Relaxed structures from a DFT study of S on Zn's site at the perfect screw dislocation in ZnS (F-43m)

They can include metastable forms and reference structures, such as a clean host or a free molecule. Learned potentials proposed many of the starting structures, and made any amorphous part.

The defect in the dipole's cell (S289Zn287, charge +1, net moment 1 μB), relaxed in r2SCAN:
576
Lattice="20.1315 -18.6379 1.9058 19.5898 18.6379 -1.9058 0 0 15.2456" pbc="T T T"
Zn 13.95 9.634 -0.72
Zn 27.168 9.782 -0.722
S 13.953 11.962 -0.718
Zn 24.956 6.661 -0.589
S 18.363 8.898 -0.561
S 24.972 8.986 -0.581
S 22.772 5.851 -0.501
Zn 18.356 6.568 -0.522
Zn 20.554 9.701 -0.517
Zn 16.146 12.748 -0.511
Zn 22.743 12.837 -0.45
S 20.553 12.031 -0.435
S 16.124 15.077 -0.321
S 22.708 15.164 -0.245
Zn 18.304 15.888 -0.216
S 35.031 -0.473 0.149
S 1.899 -0.387 0.118
Zn 37.22 0.342 0.154
Zn 4.074 0.429 0.186
Zn 25.155 -2.705 0.288
Zn 11.926 -2.738 0.395
S 8.478 -0.343 0.39
S 4.03 2.751 0.428
S 29.631 -3.471 0.531
Zn 6.22 3.534 0.607
Zn 32.755 3.492 0.631
Zn 29.649 -5.831 0.747
S 6.221 5.862 0.66
S 32.716 5.821 0.789
Zn 8.431 6.599 0.883
Zn 10.632 9.693 0.935
S 30.141 0.138 0.989
S 30.514 2.923 1.039
Zn 9.794 -5.746 1.124
S 10.657 2.679 1.064
S 12.851 5.774 1.118
Zn 28.266 6.682 1.099
Zn 31.838 -2.87 1.16
Zn 10.641 0.354 1.154
S 15.059 8.87 1.2
S 28.276 9.001 1.161
S 7.587 -6.528 1.306
Zn 12.866 3.438 1.272
S 26.073 5.889 1.307
Zn 15.055 6.539 1.274
Zn 17.253 9.66 1.339
Zn 23.857 9.749 1.337
S 9.811 -3.418 1.352
Zn 26.045 3.573 1.403
S 19.47 5.807 1.394
Zn 21.657 6.614 1.402
S 21.667 8.943 1.386
S 17.253 11.99 1.397
S 23.861 12.078 1.438
S 17.286 2.674 1.457
S 23.881 2.751 1.533
Zn 19.47 3.479 1.522
Zn 19.443 12.791 1.479
Zn 5.3 -2.656 1.61
S 15.133 -0.462 1.574
Zn 17.314 0.346 1.675
S 19.41 15.119 1.673
Zn 21.592 15.932 1.685
S 21.739 -0.392 1.788
S 28.275 -0.425 1.752
Zn 23.897 0.436 1.786
S 38.331 -0.431 2.029
Zn 0.79 0.387 2.041
Zn 33.945 0.368 2.042
S 19.666 -3.517 2.069
Zn 15.259 -2.765 2.076
Zn 21.845 -2.715 2.101
S 5.179 -0.352 2.075
S 31.585 -0.667 2.177
S 17.554 -15.968 2.344
Zn 19.751 -15.163 2.299
S 17.516 -6.638 2.345
Zn 19.705 -5.844 2.29
S 13.087 -3.553 2.307
S 26.282 -3.47 2.255
Zn 7.348 0.453 2.297
S 19.737 -12.832 2.416
Zn 21.933 -12.036 2.431
S 21.932 -9.703 2.42
Zn 17.527 -8.966 2.441
S 24.12 -6.583 2.364
Zn 28.508 -2.891 2.427
Zn 15.341 -12.068 2.52
Zn 24.129 -8.921 2.491
Zn 13.107 -5.865 2.549
Zn 26.318 -5.829 2.478
S 33.808 2.648 2.505
S 7.335 2.769 2.525
S 15.327 -9.743 2.573
S 28.557 -9.701 2.678
S 30.756 -6.601 2.707
Zn 31.604 6.614 2.73
S 9.539 5.81 2.818
Zn 10.899 -8.893 2.87
Zn 9.539 3.475 2.925
S 11.738 8.904 2.871
S 10.902 -6.565 2.985
Zn 29.357 3.602 2.953
S 29.375 5.912 2.986
Zn 11.746 6.567 2.995
Zn 32.97 -5.891 3.065
Zn 13.947 9.647 3.083
Zn 27.168 9.782 3.09
S 13.948 11.979 3.077
Zn 6.468 -5.765 3.241
S 32.959 -3.549 3.152
S 11.813 -0.519 3.212
S 13.972 2.646 3.21
S 16.165 5.769 3.197
Zn 24.955 6.661 3.22
S 18.363 8.899 3.25
S 24.971 8.986 3.23
S 27.184 2.79 3.303
Zn 16.166 3.437 3.339
S 22.771 5.85 3.31
Zn 18.356 6.568 3.29
Zn 20.554 9.702 3.295
Zn 16.142 12.763 3.297
Zn 8.599 -2.61 3.406
Zn 13.987 0.307 3.43
S 20.587 2.711 3.444
Zn 22.763 3.526 3.43
S 20.554 12.031 3.376
Zn 22.744 12.837 3.361
S 6.428 -3.433 3.471
Zn 35.15 -2.783 3.492
S 16.117 15.091 3.485
S 18.441 -0.426 3.612
S 22.709 15.164 3.565
Zn 18.301 15.893 3.592
S 25.039 -0.375 3.695
Zn 20.615 0.385 3.665
Zn 27.15 0.527 3.722
S 34.996 -0.467 3.918
S 1.899 -0.388 3.924
Zn 37.199 0.342 3.944
S 16.372 -3.547 4
S 22.97 -3.486 4.035
Zn 18.549 -2.743 3.953
Zn 4.074 0.428 3.995
Zn 25.153 -2.703 4.129
S 20.86 -15.927 4.191
Zn 23.05 -15.124 4.242
S 20.815 -6.611 4.209
Zn 16.408 -5.868 4.247
Zn 11.925 -2.738 4.207
S 8.479 -0.343 4.201
S 4.029 2.75 4.238
Zn 16.443 -15.197 4.274
S 23.042 -12.795 4.339
Zn 18.628 -12.071 4.33
S 18.627 -9.739 4.344
Zn 20.822 -8.944 4.32
Zn 23.005 -5.821 4.252
S 16.426 -12.865 4.411
S 25.241 -9.681 4.412
S 14.217 -6.646 4.443
S 27.441 -6.581 4.414
S 29.658 -3.484 4.392
Zn 6.219 3.533 4.418
Zn 25.24 -12.014 4.458
Zn 14.22 -8.968 4.494
Zn 32.736 3.468 4.486
S 6.219 5.86 4.471
Zn 27.448 -8.925 4.559
Zn 29.654 -5.836 4.591
S 32.704 5.797 4.603
S 12.006 -9.698 4.744
Zn 8.429 6.596 4.696
S 30.467 2.836 4.845
Zn 10.631 9.685 4.753
Zn 9.793 -5.746 4.936
S 10.658 2.679 4.875
S 12.851 5.774 4.928
Zn 28.26 6.684 4.914
Zn 10.642 0.353 4.965
S 15.057 8.872 5.002
S 28.274 9.002 4.974
S 7.586 -6.528 5.119
Zn 31.86 -2.76 5.051
Zn 12.867 3.438 5.083
S 26.069 5.888 5.116
Zn 15.054 6.542 5.082
Zn 17.251 9.664 5.147
Zn 23.857 9.749 5.148
S 9.811 -3.418 5.164
Zn 30.271 0.64 5.232
Zn 26.046 3.573 5.218
S 19.47 5.806 5.205
Zn 21.657 6.614 5.215
S 21.666 8.942 5.197
S 17.251 11.994 5.202
S 23.86 12.077 5.25
S 17.286 2.673 5.268
S 23.881 2.741 5.338
Zn 19.471 3.478 5.334
Zn 19.441 12.795 5.288
Zn 5.301 -2.656 5.42
S 15.133 -0.462 5.386
Zn 17.314 0.345 5.486
S 19.411 15.123 5.48
Zn 21.592 15.935 5.495
S 21.738 -0.396 5.59
S 28.255 -0.359 5.573
Zn 23.905 0.418 5.586
S 38.324 -0.425 5.821
Zn 0.786 0.388 5.843
S 19.662 -3.52 5.88
Zn 15.258 -2.766 5.887
Zn 21.842 -2.718 5.913
S 5.18 -0.353 5.884
Zn 33.921 0.303 5.908
S 31.85 -0.654 5.984
Zn 19.745 -15.165 6.11
Zn 19.702 -5.847 6.102
S 13.087 -3.554 6.119
S 26.287 -3.465 6.066
Zn 7.348 0.452 6.108
S 17.546 -15.97 6.154
S 19.735 -12.834 6.228
Zn 21.931 -12.037 6.243
S 21.932 -9.704 6.232
S 17.514 -6.643 6.156
S 24.124 -6.582 6.176
Zn 28.484 -2.704 6.202
Zn 15.328 -12.08 6.337
Zn 17.522 -8.971 6.252
Zn 24.13 -8.918 6.303
Zn 26.323 -5.812 6.292
S 33.827 2.634 6.326
S 7.335 2.768 6.335
S 15.322 -9.753 6.385
Zn 13.107 -5.866 6.36
S 28.555 -9.705 6.491
S 30.764 -6.616 6.53
Zn 31.606 6.607 6.545
S 9.539 5.808 6.63
Zn 10.898 -8.895 6.682
Zn 9.539 3.473 6.736
S 11.74 8.896 6.685
S 10.901 -6.566 6.796
Zn 29.316 3.608 6.789
S 29.374 5.908 6.797
Zn 11.745 6.561 6.808
Zn 32.984 -5.918 6.893
Zn 13.953 9.627 6.899
Zn 27.166 9.781 6.904
S 13.963 11.949 6.898
S 32.987 -3.609 6.985
S 11.813 -0.52 7.023
S 13.972 2.645 7.022
S 16.164 5.769 7.006
Zn 24.954 6.658 7.033
S 24.97 8.984 7.041
Zn 6.467 -5.765 7.053
S 27.158 2.786 7.122
Zn 16.167 3.437 7.15
S 22.771 5.845 7.12
Zn 18.355 6.569 7.1
S 18.361 8.9 7.059
Zn 20.552 9.703 7.105
Zn 16.147 12.756 7.111
Zn 8.598 -2.611 7.218
Zn 13.987 0.306 7.242
Zn 22.767 3.518 7.238
S 20.551 12.033 7.187
Zn 22.741 12.839 7.172
S 6.426 -3.433 7.283
Zn 35.144 -2.781 7.32
S 20.588 2.708 7.254
S 16.134 15.079 7.301
S 18.442 -0.427 7.422
Zn 27.124 0.478 7.441
S 22.705 15.167 7.377
Zn 18.308 15.893 7.406
S 24.992 -0.376 7.522
Zn 20.62 0.382 7.473
S 1.9 -0.384 7.727
S 16.371 -3.549 7.812
S 22.962 -3.491 7.846
Zn 18.548 -2.745 7.764
S 35.074 -0.469 7.758
Zn 37.24 0.347 7.768
Zn 4.075 0.43 7.803
Zn 25.146 -2.698 7.929
S 20.86 -15.926 8
S 20.813 -6.613 8.02
Zn 11.925 -2.739 8.018
S 8.478 -0.344 8.013
S 4.031 2.751 8.047
Zn 16.44 -15.198 8.093
Zn 23.05 -15.123 8.052
Zn 18.628 -12.071 8.142
Zn 20.821 -8.945 8.131
Zn 16.407 -5.87 8.058
Zn 23.003 -5.823 8.061
S 16.427 -12.865 8.223
S 23.043 -12.794 8.15
S 18.626 -9.739 8.155
S 25.244 -9.678 8.223
S 27.447 -6.573 8.223
S 29.655 -3.446 8.162
Zn 6.221 3.534 8.229
Zn 25.241 -12.011 8.269
Zn 14.218 -8.972 8.305
S 14.216 -6.649 8.254
Zn 32.747 3.458 8.287
S 6.221 5.862 8.282
Zn 27.45 -8.915 8.37
Zn 29.654 -5.792 8.385
S 32.704 5.791 8.416
Zn 8.43 6.599 8.505
S 12.005 -9.704 8.555
S 30.474 2.815 8.641
Zn 10.63 9.696 8.557
Zn 9.793 -5.747 8.748
S 10.657 2.677 8.687
S 12.852 5.769 8.741
Zn 28.258 6.68 8.727
Zn 31.859 -2.72 8.813
Zn 10.641 0.352 8.777
S 15.062 8.861 8.82
S 28.274 8.999 8.786
S 7.585 -6.529 8.931
Zn 12.866 3.434 8.895
S 26.067 5.888 8.931
Zn 15.056 6.533 8.896
S 9.811 -3.419 8.976
Zn 30.279 0.605 9.02
Zn 26.041 3.571 9.033
S 19.469 5.805 9.016
Zn 21.657 6.611 9.024
S 21.665 8.941 9.007
Zn 17.253 9.66 8.961
Zn 23.855 9.749 8.959
S 17.254 11.99 9.019
S 17.287 2.673 9.079
Zn 19.473 3.476 9.145
S 23.859 12.078 9.06
Zn 19.441 12.795 9.102
Zn 5.298 -2.655 9.232
S 15.134 -0.463 9.197
S 23.875 2.744 9.156
Zn 17.316 0.344 9.296
S 19.41 15.122 9.299
Zn 21.591 15.936 9.31
S 21.726 -0.397 9.409
S 28.24 -0.356 9.354
Zn 23.89 0.421 9.406
S 38.359 -0.425 9.642
S 19.659 -3.521 9.692
Zn 15.258 -2.767 9.699
Zn 21.838 -2.719 9.722
S 5.176 -0.351 9.696
Zn 33.932 0.288 9.699
Zn 0.81 0.392 9.658
S 31.853 -0.655 9.844
Zn 19.753 -15.159 9.923
Zn 19.7 -5.848 9.912
S 13.086 -3.555 9.93
S 26.288 -3.462 9.87
Zn 7.346 0.452 9.919
S 17.561 -15.964 9.967
S 19.739 -12.829 10.039
S 21.934 -9.702 10.043
S 17.512 -6.644 9.967
S 24.125 -6.581 9.986
Zn 28.488 -2.688 9.979
Zn 15.327 -12.082 10.148
Zn 21.935 -12.034 10.054
Zn 17.52 -8.972 10.064
Zn 24.132 -8.916 10.113
Zn 26.324 -5.805 10.097
S 33.833 2.628 10.135
S 7.335 2.768 10.146
S 15.321 -9.754 10.197
Zn 13.107 -5.867 10.171
S 28.557 -9.702 10.3
S 30.763 -6.606 10.328
S 9.538 5.808 10.441
Zn 31.607 6.604 10.355
Zn 10.898 -8.897 10.493
Zn 9.539 3.474 10.547
S 11.739 8.897 10.491
S 10.901 -6.568 10.607
Zn 29.329 3.591 10.591
S 29.378 5.896 10.603
Zn 11.745 6.562 10.617
Zn 32.986 -5.919 10.693
Zn 13.953 9.624 10.709
Zn 27.165 9.783 10.712
S 13.962 11.946 10.707
S 33.002 -3.615 10.768
S 11.813 -0.52 10.835
S 13.972 2.645 10.834
S 16.165 5.767 10.822
Zn 24.953 6.661 10.843
Zn 6.465 -5.763 10.864
S 27.165 2.786 10.933
S 22.77 5.848 10.933
Zn 18.356 6.567 10.912
S 18.363 8.897 10.872
S 24.969 8.986 10.852
Zn 20.553 9.701 10.917
Zn 16.145 12.755 10.923
Zn 8.598 -2.61 11.029
Zn 16.167 3.435 10.962
S 20.553 12.031 10.999
Zn 22.742 12.837 10.984
S 6.425 -3.432 11.094
Zn 35.149 -2.787 11.124
Zn 13.988 0.305 11.053
S 20.588 2.709 11.069
Zn 22.767 3.522 11.054
S 16.125 15.081 11.119
S 18.44 -0.427 11.237
Zn 27.134 0.475 11.22
S 22.707 15.165 11.19
Zn 18.301 15.892 11.221
S 24.998 -0.373 11.338
Zn 20.616 0.383 11.29
S 16.371 -3.549 11.624
Zn 18.548 -2.745 11.576
S 35.101 -0.469 11.557
S 1.901 -0.384 11.552
Zn 4.075 0.43 11.62
Zn 37.26 0.35 11.572
S 22.962 -3.49 11.656
Zn 25.146 -2.696 11.727
S 20.869 -15.922 11.812
S 20.813 -6.612 11.83
Zn 11.925 -2.738 11.829
S 8.477 -0.343 11.824
Zn 16.443 -15.2 11.901
Zn 23.057 -15.12 11.864
Zn 20.822 -8.944 11.941
Zn 16.406 -5.87 11.869
Zn 23.004 -5.822 11.869
S 4.032 2.752 11.861
S 16.429 -12.865 12.035
S 23.047 -12.791 11.961
Zn 18.628 -12.07 11.952
S 18.627 -9.738 11.967
S 25.245 -9.676 12.034
S 27.448 -6.573 12.03
S 29.656 -3.446 11.959
Zn 6.221 3.534 12.041
Zn 25.244 -12.009 12.08
Zn 14.218 -8.973 12.116
S 14.215 -6.649 12.066
Zn 32.753 3.457 12.087
S 6.221 5.862 12.094
Zn 27.452 -8.914 12.178
Zn 29.654 -5.793 12.184
S 32.706 5.792 12.227
Zn 8.43 6.598 12.317
S 12.005 -9.705 12.366
Zn 10.63 9.688 12.365
S 10.657 2.678 12.498
S 30.483 2.808 12.454
Zn 28.259 6.683 12.526
Zn 9.793 -5.746 12.558
Zn 31.87 -2.739 12.576
Zn 10.641 0.353 12.588
S 12.851 5.773 12.552
S 15.058 8.867 12.636
S 28.275 9.002 12.593
S 7.585 -6.527 12.741
Zn 12.866 3.437 12.706
S 26.069 5.893 12.741
Zn 15.055 6.537 12.709
S 9.811 -3.418 12.786
Zn 30.316 0.593 12.824
Zn 26.053 3.577 12.838
S 19.47 5.806 12.829
Zn 21.657 6.614 12.836
S 21.666 8.942 12.82
Zn 17.253 9.658 12.772
Zn 23.856 9.749 12.771
S 17.253 11.988 12.83
S 17.286 2.673 12.892
S 23.86 12.078 12.872
Zn 19.442 12.792 12.914
Zn 5.299 -2.655 13.045
S 15.133 -0.462 13.01
S 23.885 2.748 12.971
Zn 19.471 3.478 12.957
Zn 17.314 0.345 13.11
S 19.411 15.119 13.109
Zn 21.592 15.933 13.121
S 21.734 -0.394 13.225
S 28.261 -0.359 13.153
Zn 23.895 0.425 13.215
S 19.663 -3.519 13.504
Zn 15.259 -2.766 13.511
Zn 21.843 -2.718 13.533
S 5.179 -0.352 13.51
S 38.337 -0.426 13.471
Zn 33.963 0.302 13.47
Zn 0.794 0.389 13.479
S 31.912 -0.681 13.595
Zn 19.759 -15.156 13.732
Zn 19.702 -5.847 13.723
S 13.087 -3.554 13.741
S 26.287 -3.466 13.676
Zn 7.347 0.453 13.732
S 17.569 -15.962 13.776
S 19.742 -12.827 13.849
S 17.514 -6.642 13.779
S 24.124 -6.58 13.796
Zn 28.48 -2.692 13.764
Zn 21.937 -12.032 13.865
S 21.935 -9.7 13.854
Zn 17.522 -8.97 13.875
Zn 24.132 -8.916 13.923
Zn 26.324 -5.812 13.903
S 33.841 2.634 13.94
Zn 15.328 -12.081 13.957
S 15.322 -9.752 14.008
Zn 13.107 -5.865 13.982
S 7.335 2.769 13.959
S 28.555 -9.704 14.111
S 30.761 -6.611 14.132
Zn 31.609 6.618 14.161
Zn 10.899 -8.894 14.302
S 9.539 5.81 14.252
S 11.738 8.902 14.304
S 10.901 -6.565 14.418
Zn 9.539 3.475 14.359
Zn 29.375 3.612 14.416
S 29.379 5.918 14.407
Zn 11.745 6.565 14.43
Zn 32.986 -5.935 14.499
S 32.989 -3.628 14.574
S 11.812 -0.519 14.646
S 13.971 2.646 14.645
S 16.164 5.769 14.633
Zn 6.467 -5.764 14.676
S 27.19 2.81 14.747
Zn 8.599 -2.61 14.841
Zn 16.166 3.437 14.774
S 6.427 -3.433 14.906
Zn 35.133 -2.802 14.94
Zn 13.986 0.307 14.864
Zn 27.104 0.519 14.939
S 20.588 2.711 14.879
Zn 22.764 3.527 14.861
S 18.442 -0.425 15.049
Zn 20.617 0.386 15.102
S 25.016 -0.373 15.16
S 16.372 -3.546 15.435
Zn 18.549 -2.743 15.388
S 22.97 -3.486 15.47
S 20.864 -15.924 15.626
S 20.815 -6.61 15.642
Zn 16.45 -15.194 15.705
Zn 23.054 -15.122 15.677
Zn 16.409 -5.867 15.681
Zn 23.005 -5.821 15.68
S 16.433 -12.861 15.844
S 23.044 -12.793 15.774
Zn 18.633 -12.067 15.762
S 18.629 -9.736 15.778
S 25.242 -9.679 15.846
Zn 20.824 -8.942 15.753
S 27.439 -6.58 15.843
Zn 25.242 -12.013 15.892
Zn 14.221 -8.967 15.926
S 14.218 -6.645 15.877
Zn 27.448 -8.924 15.991
S 12.008 -9.694 16.176
